Calculations on nickel titanate (C2/m) with DFT (r2SCAN) yield a calculated density of 4.61 g/cc, an energy relative to the most stable decomposition products of 90 meV/atom and a cohesive energy of 5.96 eV per atom. Measurements on NiTiO3 (R-3) find a density of 5.08 g/cm³.

With DFT (r2SCAN), we obtain for CuSc16Ti14N28 (P2/m) an enthalpy of formation of -1.96 eV per atom.

With DFT (r2SCAN), we obtain for Al28SiC20 (R-3) a calculated density of 2.94 g/cc and a cohesive energy of 5.44 eV per atom.

Calculations on NaSnSi3P4 (C2/m) with r²SCAN+rVV10, with faces that a learned potential relaxed and DFT didn't yield a 5 nm particle formation energy from slabs optimized with a machine learning potential rather than DFT of -0.184 eV per atom.